First-principles data

## C dangling bond (backed by three C) with added H near the interface of SiO2 on diamond(111), 0.9 Å into the diamond from interface 2
r2SCAN results
remark: one site in one model; shallow levels aren't counted; a lower structure may be missing
stable charge across the gap of diamond: 0.00 e